Calculated properties

Task: estimate the r2SCAN+rVV10 result for trigonal CaAt<sub>2</sub> (P-3m1) (biaxially strained by +2% in the (0001) plane).
Answer: electron effective mass m* 0.21 m₀

Q: What does HLE16 give for C6Cl4O2 (P21/c) (at 1.5 GPa) (remark: doubtful)?
A: The electron effective mass m* is 3.47 m₀.

Task: estimate the PBEsol result for trigonal Mg<sub>2</sub>PbSnSe<sub>2</sub>Te<sub>2</sub> (P3m1) (under biaxial strain of -3% in the (0001) plane, other dimensions fixed).
Answer: electron effective mass m* 0.37 m₀

Q: What does r2SCAN give for rhombohedral AsNi<sub>2</sub>GaO<sub>6</sub> (R3)?
A: The electron effective mass m* is 0.35 m₀.

Task: estimate the rev-vdW-DF2 result for NOIF4 (I4cm) (at 1 GPa).
Answer: electron effective mass m* 2.45 m₀

Task: estimate the TASK result for orthorhombic Ge<sub>4</sub>H<sub>11</sub>NO<sub>2</sub>Te (Pmn2<sub>1</sub>).
Answer: electron effective mass m* 1.51 m₀

Task: estimate the BLYP+D3(BJ) result for monoclinic Ga<sub>3</sub>Al<sub>3</sub>S<sub>6</sub>TeSe<sub>2</sub> (Cm) (biaxially strained by +2% in the (001) plane) (remark: doubtful).
Answer: electron effective mass m* 0.29 m₀

Task: estimate the r2SCAN result for monoclinic InAgOS (P2<sub>1</sub>/c) (remark: doubtful).
Answer: electron effective mass m* 0.41 m₀

Q: What does HSE06 give for tetragonal TlCs<sub>2</sub>Cl<sub>5</sub> (I4mm) (-0.75% axial strain in the [110] direction)?
A: The electron effective mass m* is 0.71 m₀.

Q: What does PBEsol give for orthorhombic Au<sub>2</sub>SiSe<sub>3</sub> (Cmc2<sub>1</sub>)?
A: The electron effective mass m* is 0.31 m₀.

Q: What does PBEsol+D3(BJ) give for SiI3F (Pnma) (at 4.5 GPa)?
A: The electron effective mass m* is 0.73 m₀.

Q: What does rVV10 give for β-O (biaxially strained by +1% in the (0001) plane)?
A: The electron effective mass m* is 3.05 m₀.

Task: estimate the LDA result for orthorhombic ordered Sc<sub>0.2</sub>In<sub>0.6</sub>Al<sub>0.2</sub>N (Imm2).
Answer: electron effective mass m* 0.13 m₀

Task: estimate the r2SCAN result for trigonal Ta<sub>2</sub>SrPb<sub>3</sub>Se<sub>9</sub> (P-3m1).
Answer: electron effective mass m* 0.30 m₀

Q: What does rSCAN give for chalcopyrite GaLiTe<sub>2</sub> (remark: doubtful)?
A: The electron effective mass m* is 0.54 m₀.

Task: estimate the PBEsol result for Sc2O3 (Pbca) (+3.6% biaxial strain in the (100) plane) (remark: doubtful: the result may have an error that comes from the set-up or the analysis).
Answer: electron effective mass m* 2.70 m₀

Q: What does PBEsol+D3(BJ) give for trigonal LuBaO<sub>6</sub>I (P312)?
A: The electron effective mass m* is 0.57 m₀.

Q: What does r2SCAN give for monoclinic Zn<sub>2</sub>MgCl<sub>6</sub> (C2/m) (biaxially strained by -0.75% in the (001) plane)?
A: The electron effective mass m* is 0.47 m₀.

Task: estimate the r2SCAN result for monoclinic SnPb<sub>3</sub>Te<sub>4</sub> (C2/m) (under biaxial strain of +1% in the (001) plane, other dimensions fixed) (remark: doubtful).
Answer: electron effective mass m* 0.15 m₀

Task: estimate the r2SCAN+D4 result for Cd3Be5S4Se4 (P3m1) (at 12 GPa).
Answer: electron effective mass m* 0.33 m₀

Q: What does HSE06 give for In4P3As (R3m)?
A: The electron effective mass m* is 0.07 m₀.

Task: estimate the HSE06+D3 result for rhombohedral C<sub>3</sub>I<sub>3</sub>N<sub>3</sub> (R-3c) (under 4.5 GPa pressure).
Answer: electron effective mass m* 0.79 m₀

Task: estimate the r2SCAN+rVV10 result for triclinic C<sub>4</sub>H<sub>16</sub>B<sub>5</sub>NO<sub>11</sub> (P1) (biaxially strained by -0.75% in the (001) plane) (remark: doubtful: the cell isn't fully relaxed).
Answer: electron effective mass m* 0.71 m₀

Q: What does LDA give for cubic AlBa<sub>2</sub>SbO<sub>6</sub> (Fm-3m)?
A: The electron effective mass m* is 0.25 m₀.

Q: What does r2SCAN give for tetragonal SrZrO3 (I4/mcm) (at 3 GPa)?
A: The electron effective mass m* is 0.69 m₀.

Task: estimate the HISS result for monoclinic CsHS (P2<sub>1</sub>/m) (using the CsHSe cell parameters).
Answer: electron effective mass m* 0.41 m₀

Q: What does TASK give for Cd2Ge3O8 (C2/m)?
A: The electron effective mass m* is 0.30 m₀.

Q: What does PBEsol give for chalcopyrite MgGeAs<sub>2</sub> (biaxially strained by +1.2% in the (100) plane)?
A: The electron effective mass m* is 0.06 m₀.

Task: estimate the HSE06 result for tetragonal HfAlAgSe<sub>4</sub> (I-4).
Answer: electron effective mass m* 0.68 m₀

Task: estimate the HSE06+D3 result for rhombohedral SiCl<sub>3</sub> (R-3).
Answer: electron effective mass m* 1.63 m₀

Task: estimate the AK13 result for CH4N2S (P21212) (at 0.5 GPa).
Answer: electron effective mass m* 2.44 m₀

Task: estimate the LDA result for Al4S4SeTe (C2/m).
Answer: electron effective mass m* 0.37 m₀